formula & system & theory & remark & adsorption Gibbs free energy ΔG$_{ads}$(T, p) at T = 200 °C and p = 10 Pa, harmonic approximation [eV] & adsorption Gibbs free energy ΔG$_{ads}$(T, p) at T = 300 °C and p = 10 Pa, harmonic approximation [eV] & adsorption Gibbs free energy ΔG$_{ads}$(T, p) at T = 400 °C and p = 10 Pa, harmonic approximation [eV] \\
\hline
MoF$_{4}$ bound to the silicon-terminated (10$\bar{1}$1) face of hexagonal-phase MoSi$_{2}$ & - & rev-vdW-DF2 & this method missed its lab check on binding energies; the surface itself rearranges & -1.12 & -0.81 & -0.50 \\
O$_{2}$ surface species on a NbSi$_{2}$(10$\bar{1}$2) slab with silicon termination & - & rev-vdW-DF2 & this method missed its lab check on binding energies; some starts fell apart, so it may be short-lived & -1.44 & -1.19 & -0.95 \\
NHNH on the (111) surface of nickel & - & r²SCAN+rVV10//rev-vdW-DF2 & the same calculation in rev-vdW-DF2 missed its lab check on binding energies & -0.97 & -0.71 & -0.45 \\
WBr4 adsorbed on Si-terminated tetragonal WSi2(112) & - & optB88-vdW//rev-vdW-DF2 & the same calculation in rev-vdW-DF2 missed its lab check on binding energies; the surface itself rearranges & -1.75 & -1.46 & -1.18 \\
Ru(tmm)(CO)3 adsorbed on Ru(10-15) & tmm: trimethylenemethane & optB88-vdW//rev-vdW-DF2 & the same calculation in rev-vdW-DF2 missed its lab check on binding energies & -3.20 & -2.90 & -2.60 \\
cyclo[CH$_{2}$CH$_{2}$CH$_{2}$CH$_{2}$CH$_{2}$](ads) on Mo(111) & - & r²SCAN+rVV10//rev-vdW-DF2 & the same calculation in rev-vdW-DF2 missed its lab check on binding energies & 0.45 & 0.68 & 0.91 \\
AlH$_{3}$ on the (111) surface of rhodium & - & RPBE//rev-vdW-DF2 & the same calculation in rev-vdW-DF2 missed its lab check on binding energies & -1.92 & -1.68 & -1.46 \\
Al(CH$_{3}$CH(CH$_{2}$)CH$_{3}$)Br$_{2}$ adsorbed at the (110) face of Al$_{3}$Ta with Al termination & - & RPBE//rev-vdW-DF2 & the same calculation in rev-vdW-DF2 missed its lab check on binding energies & 0.45 & 0.74 & 1.03 \\
Ti(CH3)2Cp2 adsorbed on Si-terminated TiSi(210) (axes b < c < a) & - & rev-vdW-DF2 & this method missed its lab check on binding energies & 0.29 & 0.56 & 0.84 \\
NO surface species on a Mo$_{5}$Si$_{3}$(110) slab with silicon termination & - & r²SCAN+rVV10//rev-vdW-DF2 & the same calculation in rev-vdW-DF2 missed its lab check on binding energies & -1.60 & -1.33 & -1.07 \\
Al(N(CH$_{3}$)$_{2}$)2Cl(ads) on aluminum/rhodium-terminated RhAl(110) & - & RPBE//rev-vdW-DF2 & the same calculation in rev-vdW-DF2 missed its lab check on binding energies & 0.46 & 0.77 & 1.09 \\
O$_{2}$(ads) on CoSi(100) with Co/Si termination & - & optB88-vdW//rev-vdW-DF2 & the same calculation in rev-vdW-DF2 missed its lab check on binding energies; some starts fell apart, so it may be short-lived & -1.18 & -0.93 & -0.68 \\
SiF3I adsorbed on Si/Ti-terminated C54-TiSi2(131) (axes a < b < c) & - & optB88-vdW//rev-vdW-DF2 & the same calculation in rev-vdW-DF2 missed its lab check on binding energies & 0.27 & 0.52 & 0.76 \\
Al(CH$_{3}$)$_{3}$(ads) on NiAl(110) with Al/Ni termination & - & rev-vdW-DF2 & this method missed its lab check on binding energies & 0.44 & 0.71 & 0.98 \\
Si-terminated PtSi(011) with adsorbed cyclo[CH$_{2}$CH$_{2}$CH$_{2}$CH$_{2}$CH$_{2}$CH$_{2}$CH$_{2}$CH$_{2}$] (axes b < a < c) & - & r²SCAN+rVV10//rev-vdW-DF2 & the same calculation in rev-vdW-DF2 missed its lab check on binding energies & 0.57 & 0.81 & 1.05 \\
CF$_{2}$O on the (211) surface of iridium & - & rev-vdW-DF2 & this method missed its lab check on binding energies & 0.16 & 0.42 & 0.67 \\
CHCCHCCF2 adsorbed on Al-terminated θ-CuAl2(001) & - & rev-vdW-DF2 & this method missed its lab check on binding energies & -2.34 & -2.02 & -1.71 \\
AlHBr$_{2}$(ads) on Al$_{3}$Sc(111) with Al/Sc termination & - & rev-vdW-DF2 & this method missed its lab check on binding energies; some starts fell apart, so it may be short-lived & -0.66 & -0.41 & -0.17 \\
CH$_{3}$CHCHN(CH$_{3}$)CH$_{3}$(ads) on NiSi(111) with Ni/Si termination & - & r²SCAN+rVV10//rev-vdW-DF2 & the same calculation in rev-vdW-DF2 missed its lab check on binding energies & -0.79 & -0.47 & -0.15 \\
Ni(tmeda)Cl2 adsorbed on Ni-terminated δ-Ni2Si(100) (axes b < a < c) & tmeda: tetramethylethylenediamine & optB88-vdW//rev-vdW-DF2 & the same calculation in rev-vdW-DF2 missed its lab check on binding energies & -1.30 & -1.02 & -0.74 \\
cyclo[CH(CH2CH3)CH2CH2CH2CH2] adsorbed on Si-terminated CoSi2(111) & - & rev-vdW-DF2 & this method missed its lab check on binding energies & 0.72 & 0.97 & 1.22 \\
Al/Ir-terminated IrAl(110) with adsorbed AlCl2I & - & r²SCAN+rVV10//rev-vdW-DF2 & the same calculation in rev-vdW-DF2 missed its lab check on binding energies & -1.70 & -1.44 & -1.18 \\
C$_{6}$H$_{6}$/β-Mo$_{2}$N(001) (mixed Mo/N termination) & - & r²SCAN+rVV10//rev-vdW-DF2 & the same calculation in rev-vdW-DF2 missed its lab check on binding energies & -1.63 & -1.37 & -1.11 \\
CH$_{3}$OH surface species on a TaSi$_{2}$(10$\bar{1}$2) slab with silicon termination & - & optB88-vdW//rev-vdW-DF2 & the same calculation in rev-vdW-DF2 missed its lab check on binding energies & 0.60 & 0.84 & 1.08 \\
CH3NH2 adsorbed on N/Ti-terminated TiN(100) & - & rev-vdW-DF2 & this method missed its lab check on binding energies & 0.24 & 0.48 & 0.72 \\
W(110) slab with adsorbed atomic Br & - & RPBE//rev-vdW-DF2 & the same calculation in rev-vdW-DF2 missed its lab check on binding energies & -2.29 & -2.08 & -1.87 \\
Al(CH$_{3}$CH(CH$_{2}$)CH$_{3}$)2Cl adsorbed on the Al-terminated γ-TiAl(110) surface & - & optB88-vdW//rev-vdW-DF2 & the same calculation in rev-vdW-DF2 missed its lab check on binding energies; some starts fell apart, so it may be short-lived & -0.10 & 0.20 & 0.50 \\
atomic F adsorbed on Si-terminated IrSi(011) (axes b < a < c) & - & RPBE//rev-vdW-DF2 & the same calculation in rev-vdW-DF2 missed its lab check on binding energies & -4.07 & -3.86 & -3.65 \\
CH$_{3}$CH$_{2}$CH$_{2}$CH$_{3}$ surface species on a Mo$_{3}$Si(110) slab with silicon termination & - & optB88-vdW//rev-vdW-DF2 & the same calculation in rev-vdW-DF2 missed its lab check on binding energies & 0.64 & 0.87 & 1.10 \\
ScCp2Cl adsorbed on Sc/Si-terminated ScSi(010) (axes c < a < b) & - & r²SCAN+rVV10//rev-vdW-DF2 & the same calculation in rev-vdW-DF2 missed its lab check on binding energies & -1.15 & -0.86 & -0.57 \\
AlH$_{3}$ on the (111) surface of copper & - & rev-vdW-DF2 & this method missed its lab check on binding energies; some starts fell apart, so it may be short-lived & -0.59 & -0.36 & -0.12 \\
Al(C$_{2}$H$_{5}$)$_{2}$F surface species on an Al$_{3}$Ti(110) slab with aluminum termination & - & r²SCAN+rVV10//rev-vdW-DF2 & the same calculation in rev-vdW-DF2 missed its lab check on binding energies; some starts fell apart, so it may be short-lived & -0.16 & 0.12 & 0.39 \\